When Rh on Al's site in alpha-Al2O3 in R-3c (in its lowest form at each charge) is calculated with DD-r²SCAN (remark: the supercell may bias an open shell's anisotropy; not checked against measurements), the strain derivative of the defect formation energy, dE_f/dε, for biaxial tension in the (001) plane, q = +1, E_F at the VBM is -60 meV/% and the first derivative of the defect formation energy with respect to tensile strain, [100] uniaxial stress, q = +1, Fermi level pinned at the top of the valence band is -21 meV/%.
When a defect pair of a vacant magnesium site and fluorine on the oxygen site in periclase (MgO) (most stable configuration of each charge state) is calculated with HSEsol (remark: the supercell may bias an open shell's anisotropy; not checked against measurements), the minimum dE_f/dε over defect orientations for biaxial tensile strain in the (001) plane, charge state 0 is -68 meV/%, the largest (most positive or least negative) strain derivative of the formation energy among defect orientations, (001) biaxial tension, q = 0 is -2 meV/%, the strain sensitivity of the defect formation energy under [110] uniaxial tensile stress, signed minimum over orientations (q = 0) is -31 meV/% and the maximum ∂E_form/∂ε over orientations, uniaxial tension along [110] with lateral relaxation, charge state 0 is -1 meV/%.
When a defect pair of a vacant oxygen site and aluminum on the zirconium site in monoclinic HfZrO₄ in Pc, no. 7 (ordered alloy, lowest-energy configuration for each charge state) is calculated with DD-r²SCAN (remark: the supercell may bias an open shell's anisotropy; not checked against measurements), the slope of the defect formation energy versus biaxial strain in the (001) plane (tensile positive) for charge state 0 is 86 meV/% and the formation energy change per unit tensile strain under [100] uniaxial stress, defect charge 0 is 12 meV/%.
We ran DFT-HSE06 on Re on Si's site in beta-Si3N4 in P63/m (in its lowest form at each charge) (remark: the supercell may bias an open shell's anisotropy; not checked against measurements) and found that its slope of the defect formation energy versus biaxial strain in the (001) plane (tensile positive) for charge state 0 is -121 meV/%, its strain sensitivity of the defect formation energy under [100] uniaxial tensile stress, signed minimum over orientations (q = 0) is -101 meV/% and its maximum ∂E_form/∂ε over orientations, uniaxial tension along [100] with lateral relaxation, charge state 0 is 26 meV/%.
When a defect pair of a vacant oxygen site and titanium on the hafnium site in o-HfO₂ in Pca2₁, no. 29 (most stable configuration of each charge state) is calculated with DFT-r2SCAN (remark: the supercell may bias an open shell's anisotropy; not checked against measurements), the strain derivative of the defect formation energy, dE_f/dε, for biaxial tension in the (001) plane, q = +1, E_F at the VBM is 8 meV/% and the first derivative of the defect formation energy with respect to tensile strain, [100] uniaxial stress, q = +1, Fermi level pinned at the top of the valence band is -8 meV/%.
We ran DD-r²SCAN on a defect pair of nitrogen on the oxygen site and aluminum on the indium site in cubic In₂O₃ (most stable configuration of each charge state) (remark: the supercell may bias an open shell's anisotropy; not checked against measurements) and found that its biaxial strain coefficient of the defect formation energy ((001) plane, tensile positive), lowest value over all orientations, charge state +2, Fermi energy at the valence-band edge is -40 meV/%, its maximum dE_f/dε over defect orientations for biaxial tensile strain in the (001) plane, q = +2, E_F at the VBM is 139 meV/%, its strain derivative of the defect formation energy for uniaxial stress along [110] (tensile strain positive), charge state +2, E_F at the VBM, minimum over defect orientations is -58 meV/% and its maximum strain derivative of the defect formation energy over orientations, uniaxial tension along [110], charge state +2, Fermi level at the VBM is 71 meV/%.
We ran DFT-r2SCAN on a defect pair of a vacant oxygen site and fluorine on the oxygen site in low quartz (SiO₂) (most stable configuration of each charge state) (remark: the supercell may bias an open shell's anisotropy; not checked against measurements) and found that its slope of the defect formation energy versus biaxial strain in the (001) plane (tensile positive) for charge state 0 is -11 meV/%, its strain sensitivity of the defect formation energy under [100] uniaxial tensile stress, signed minimum over orientations (q = 0) is -24 meV/% and its maximum ∂E_form/∂ε over orientations, uniaxial tension along [100] with lateral relaxation, charge state 0 is 27 meV/%.
When a defect pair of fluorine in an interstitial position and fluorine on the oxygen site in monoclinic InGaZnO₄ in P2/m, no. 10 (cations ordered, energetically most favourable configuration at each charge) is calculated with DD-r²SCAN (remark: the supercell may bias an open shell's anisotropy; not checked against measurements), the strain derivative of the defect formation energy, dE_f/dε, for biaxial tension in the (001) plane, q = +1, E_F at the VBM is -160 meV/% and the first derivative of the defect formation energy with respect to tensile strain, [100] uniaxial stress, q = +1, Fermi level pinned at the top of the valence band is -39 meV/%.
We ran DFT-r2SCAN on chlorine on the oxygen site in C-type Y₂O₃ (most stable configuration of each charge state) (remark: the supercell may bias an open shell's anisotropy; not checked against measurements) and found that its minimum dE_f/dε over defect orientations for biaxial tensile strain in the (001) plane, charge state 0 is -160 meV/%, its largest (most positive or least negative) strain derivative of the formation energy among defect orientations, (001) biaxial tension, q = 0 is -91 meV/%, its strain sensitivity of the defect formation energy under [110] uniaxial tensile stress, signed minimum over orientations (q = 0) is -119 meV/% and its maximum ∂E_form/∂ε over orientations, uniaxial tension along [110] with lateral relaxation, charge state 0 is -10 meV/%.
We ran DFT-HSE06 on a defect pair of a vacant oxygen site and aluminum on the lanthanum site in A-La₂O₃ (most stable configuration of each charge state) (remark: the supercell may bias an open shell's anisotropy; not checked against measurements) and found that its strain derivative of the defect formation energy, dE_f/dε, for biaxial tension in the (001) plane, q = +1, E_F at the VBM is 199 meV/%, its strain derivative of the defect formation energy for uniaxial stress along [100] (tensile strain positive), charge state +1, E_F at the VBM, minimum over defect orientations is -17 meV/% and its maximum strain derivative of the defect formation energy over orientations, uniaxial tension along [100], charge state +1, Fermi level at the VBM is 59 meV/%.
We ran DFT-r2SCAN on zinc on the germanium site in rutile GeO₂ in P4₂/mnm, no. 136 (most stable configuration of each charge state) (remark: the supercell may bias an open shell's anisotropy; not checked against measurements) and found that its strain derivative of the defect formation energy, dE_f/dε, for biaxial tension in the (001) plane, q = -1, E_F at the VBM is -130 meV/% and its first derivative of the defect formation energy with respect to tensile strain, [100] uniaxial stress, q = -1, Fermi level pinned at the top of the valence band is -34 meV/%.
When chromium on the titanium site in anatase TiO₂ in I4₁/amd, no. 141 (most stable configuration of each charge state) is calculated with DFT-HSE06 (remark: the supercell may bias an open shell's anisotropy; not checked against measurements), the strain derivative of the defect formation energy, dE_f/dε, for biaxial tension in the (001) plane, q = +1, E_F at the VBM is 49 meV/%, the strain derivative of the defect formation energy for uniaxial stress along [100] (tensile strain positive), charge state +1, E_F at the VBM, minimum over defect orientations is -4 meV/% and the maximum strain derivative of the defect formation energy over orientations, uniaxial tension along [100], charge state +1, Fermi level at the VBM is 43 meV/%.